DFT results

hybrid DFT (HSE06) run on monoclinic Rb2CaZn2S4 (C2/m, no. 12) finished: theoretical smallest direct gap = 3.447 eV
DFT-PBEsol run on orthorhombic Ag2GeS2Te(0 1 0) surface (Imm2, no. 44), film 5.9 angstroms in thickness finished: theoretical smallest direct gap = 0.407 eV
hybrid DFT (HSE06) run on orthorhombic Bi2S2Se (Immm, no. 71) finished: theoretical smallest direct gap = 1.495 eV
hybrid DFT (HSE06) run on Cd4ZnS4Se (R3m), (11-20) surface, 8.2 Å film finished: theoretical smallest direct gap = 2.653 eV
HSEsol run on monoclinic CaAuBiSe3 (P2_1/m, no. 11) finished: theoretical smallest direct gap = 0.585 eV
HISS+SOC run on tetragonal Tl2HgGeTe4 (I-42m, no. 121) finished: theoretical smallest direct gap = 0.858 eV
DFT (LDA) run on monoclinic W4MoS7Se3 (Cm, no. 8) finished: theoretical smallest direct gap = 1.681 eV
hybrid DFT (HSE06) run on hexagonal CsMo3S3 (P6_3/m, no. 176) (remark: doubtful: the run may have ended in a false, metastable or unconverged electronic or spin state) finished: theoretical smallest direct gap = 0.252 eV